Computed values

formula  symmetry  system  method  remark  result
Ca2Pt3NiSi4 (calcium platinum nickel silicide)  P-4m2  Va_{Si}^0 defect (site 2 of 3), vs. pure elements, 30 atoms/cell  PBEsol  -  formation enthalpy 1.59 eV
NbS2H  R3m  sheet, 1-layer-thick film  LDA  doubtful: it includes the strain energy of another functional's geometry  E_f -1.06 eV per atom